Crystal & Space group & System & Functional & Result \\
\hline
A15 AuTi3 & - & point defect Rh_Au, sublattice concentration 1/8 & N12 & DOS within ~0.4 eV of EF 1.195 states/eV per atom \\
Ni7Pt3Fe4 & P4/mmm & - & GGA-PBEsol & DOS within ~0.4 eV of EF 1.128 states/eV per atom; DOS spin polarization near EF -42.01 %; Hill shear modulus 98.29 GPa; E_VRH 258.0 GPa; elastic modulus C11 412.8 GPa; elastic modulus C12 107.9 GPa \\
Al2Zr6P & P31m & point defect Al_P×, 54-site supercell & r2SCAN+SOC & DOS within ~0.4 eV of EF 0.962 states/eV per atom \\
Cu2Sb-type MnAlGe & P4/nmm & Ni substituting for Al, 1 in 8 & HISS & DOS within ~0.4 eV of EF 0.250 states/eV per atom; DOS spin polarization near EF -10.30 %; cell spin magnetic moment 30.42 Bohr magnetons; maximum site-projected spin moment 4.024 Bohr magnetons \\
La6Bi2AsTe3 & P-1 & - & r2SCAN+SOC & DOS within ~0.4 eV of EF 0.452 states/eV per atom \\
Ti5Se3S & Cm & - & GGA-PBEsol & DOS within ~0.4 eV of EF 0.732 states/eV per atom; mixing energy relative to Ti5Se4 and Ti5S4 in the I4/m structure 1.999 meV per atom \\
Hf4IrAs & P4/mcc & P substituting for As, 1 in 4 & optPBE-vdW & DOS within ~0.4 eV of EF 0.839 states/eV per atom \\
IrMg2Ca & Cmcm & - & WC & DOS within ~0.4 eV of EF 0.435 states/eV per atom \\
InMn7N2 & P4/mmm & point defect Va_N×, 40-site supercell & r²SCAN & DOS within ~0.4 eV of EF 0.532 states/eV per atom; DOS spin polarization near EF -46.67 %; cell spin magnetic moment 96.12 Bohr magnetons; maximum site-projected spin moment 3.807 Bohr magnetons \\
FeRe & Pmma & - & MS-PBEl & DOS within ~0.4 eV of EF 0.928 states/eV per atom \\
Al2Ti5C3 MAX phase & - & point defect Mg_Al, sublattice concentration 1/8 & GGA-PBEsol & DOS within ~0.4 eV of EF 0.397 states/eV per atom \\
Al5W & P-1 & point defect Va_W×, 36-site supercell & HSE & DOS within ~0.4 eV of EF 0.233 states/eV per atom \\
PdHfGe & P31m & point defect Bi_Ge (next to 6 Hf and 3 Pd), sublattice concentration 1/9 & r²SCAN & DOS within ~0.4 eV of EF 0.318 states/eV per atom \\
shandite-type Pb2Pd3Se2 & - & point defect Pb_i×, 28-site supercell & MS-B86bl & DOS within ~0.4 eV of EF 0.301 states/eV per atom \\
TiNb10 & C2/m & Sc substituting for Nb (site 1 of 5), 1 in 30 & GGA-PBEsol & DOS within ~0.4 eV of EF 1.425 states/eV per atom \\
Zn3AgRh2 & Cmmm & point defect Ag_Zn× (14-fold site), 24-site supercell & GGA-PBEsol & DOS within ~0.4 eV of EF 0.260 states/eV per atom \\
Bi4Ag3YBa2 & P-4m2 & point defect Bi_Ag× (4-fold site), 30-site supercell & HSE & DOS within ~0.4 eV of EF 0.244 states/eV per atom \\
Al3Cu3Ni2 & P-62m & - & r2SCAN+rVV10 & DOS within ~0.4 eV of EF 0.291 states/eV per atom \\
Mn2TaS6 & C2/m & - & DFT-LDA & DOS within ~0.4 eV of EF 0.448 states/eV per atom; DOS spin polarization near EF -56.86 %; maximum site-projected spin moment 2.584 Bohr magnetons \\
RuIr3 & C2/m & - & OFR2 & DOS within ~0.4 eV of EF 0.923 states/eV per atom \\
GaPd2SrSi & P4/nmm & - & HSE & DOS within ~0.4 eV of EF 0.469 states/eV per atom \\
Al5NiSc3 & P31m & point defect Sc_Al× (6-fold site), 27-site supercell & GGA-PBEsol & DOS within ~0.4 eV of EF 0.483 states/eV per atom \\
L21 AlCo2Ta & - & point defect Cu_Al, sublattice concentration 1/8 & HSE & DOS within ~0.4 eV of EF 0.375 states/eV per atom; DOS spin polarization near EF -4.35 %; cell spin magnetic moment 15.87 Bohr magnetons; maximum site-projected spin moment 1.403 Bohr magnetons \\
D019 WCo3 & P63/mmc & Ir substituting for W, 1 in 6 & r²SCAN & DOS within ~0.4 eV of EF 0.682 states/eV per atom; DOS spin polarization near EF 2.52 %; cell spin magnetic moment 13.67 Bohr magnetons; maximum site-projected spin moment 0.972 Bohr magnetons \\